Computed values

DD-PBE0 on HSE06 geometries predicts that lutetium at the hafnium position (LuHf) in monoclinic HfO$_{2}$ [P2$_{1}$/c] (charge 0, spin 1/2, about C1 symmetry, nucleus: O with 2 Hf at 2.00 to 2.09 Å and 1 Lu at 2.14 Å, 2.86 Å from the atom with the most spin) (remark: a lower, rearranged state exists) has a ¹⁷O isotropic hyperfine coupling constant of -4.36 MHz, a ¹⁷O anisotropic hfi parameter (A∥ − a)/2 of -4.59 MHz, a ¹⁷O quadrupole coupling constant of 1.05 MHz and a Voronoi spin population of the atom of 0.025 electrons.